H$_2$O on the Ru(0001) surface at a 2,4-dimethylpentadienyl precoverage of 1.3 nm⁻², 1.59 nm² cell, dmpd: 2,4-dimethylpentadienyl
functional: rev-vdW-DF2
remark: this method missed its lab check on clean surfaces; the clean surface's cell may differ in width
adsorption energy relative to that on the clean surface (positive = destabilized): 0.09 eV

NH2 adsorbed on Ir(211) precovered with 1.6 (EtCp) per nm², 1.82 nm² cell
functional: optB88-vdW//rev-vdW-DF2
remark: the same calculation in rev-vdW-DF2 missed its lab check on clean surfaces; the clean surface's cell may differ in width
adsorption energy relative to that on the clean surface (positive = destabilized): 0.18 eV

atomic H adsorbed on Al-terminated RuAl(100) precovered with 13.6 H per nm², 1.61 nm² cell
functional: r2SCAN+rVV10//rev-vdW-DF2
remark: the same calculation in rev-vdW-DF2 missed its lab check on clean surfaces; the clean surface's cell may differ in width
adsorption energy relative to that on the clean surface (positive = destabilized): -0.08 eV

MoO2Cl2 adsorbed on Mo(321) precovered with 7.2 CO per nm², 1.11 nm² cell
functional: rev-vdW-DF2
remark: this method missed its lab check on clean surfaces; the layer rearranges into a higher form than its reference, and a lower one may exist; it may split as it lands; an adsorbed state may be short-lived
adsorption energy relative to that on the clean surface (positive = destabilized): 1.73 eV

SiH$_3$SiH$_2$ adsorbate on Si-terminated Mo$_3$Si(110) bearing 17.7 F atoms nm⁻², surface cell area 1.35 nm²
functional: r2SCAN+rVV10//rev-vdW-DF2
remark: the same calculation in rev-vdW-DF2 missed its lab check on clean surfaces; the surface itself rearranges; the layer rearranges into a higher form than its reference, and a lower one may exist; an adsorbed state may be short-lived; an adsorbate has partly split
adsorption energy relative to that on the clean surface (positive = destabilized): 3.70 eV

SiHCl2 adsorbed on Si-terminated C54-TiSi2(111) precovered with 10.3 CH3 per nm², 1.36 nm² cell
functional: RPBE//rev-vdW-DF2
remark: the same calculation in rev-vdW-DF2 missed its lab check on clean surfaces; the surface itself rearranges; includes a transfer of charge that depends on the cell, and is probably overstated; the layer has a lower arrangement that the search missed; may include a further rebuilding of the surface; it binds differently on the clean surface
adsorption energy relative to that on the clean surface (positive = destabilized): 1.50 eV

SiHCl$_3$ adsorbed on Si-terminated MnP-type RhSi(011) (axes b < a < c) precovered with 12.6 Si per nm², surface cell area 1.58 nm²
functional: optB88-vdW//rev-vdW-DF2
remark: the same calculation in rev-vdW-DF2 missed its lab check on clean surfaces; the search may have missed a lower arrangement of the layer; it binds differently on the clean surface
adsorption energy relative to that on the clean surface (positive = destabilized): 0.04 eV

atomic H adsorbed on Si-terminated CoSi2(111) precovered with 0.7 iPr-dad per nm², 1.49 nm² cell, iPr-dad: 1,4-diisopropyl-1,4-diazabutadiene
functional: RPBE//rev-vdW-DF2
remark: the same calculation in rev-vdW-DF2 missed its lab check on clean surfaces; the clean surface's cell may differ in width
adsorption energy relative to that on the clean surface (positive = destabilized): 0.04 eV